Calculated properties

When LaIn$_{2}$Bi intermetallic in P4/mmm, tetragonal is calculated with r2SCAN+rVV10, the absorption of a small sphere in water (400 to 700 nm) is 17 μm²/μm³ and the absorption of a small sphere in water (700 to 1350 nm) is 3.2 μm²/μm³.

When Zr$_{4}$Ir$_{2}$In$_{5}$ intermetallic in P2/m, monoclinic is calculated with r²SCAN, the absorption of a small sphere in water (400 to 700 nm) is 14 μm²/μm³ and the absorption of a small sphere in water (700 to 1350 nm) is 4.4 μm²/μm³.

We ran r²SCAN on Sc$_{5}$Ni$_{4}$Rh intermetallic in P4/mmm, tetragonal and found that its absorption of a small sphere in water (400 to 700 nm) is 21 μm²/μm³ and its absorption of a small sphere in water (700 to 1350 nm) is 7.9 μm²/μm³.

When Nb$_{5}$Pd$_{4}$Si$_{4}$ (niobium palladium silicide) in I4/m, tetragonal is calculated with r²SCAN, the absorption of a small sphere in water (400 to 700 nm) is 14 μm²/μm³ and the absorption of a small sphere in water (700 to 1350 nm) is 4.9 μm²/μm³.